{"compound": "rock salt-type Al0.75Sc0.25N:Ga (33.3% of cations)", "system": "stress-free, one quasi-random Al20Ga16Sc12N48 cell", "method": "r2SCAN meta-GGA", "remark": "the same calculation in r2SCAN+rVV10 missed its lab check", "energy relative to the wurtzite phase [meV per formula unit]": 364.5}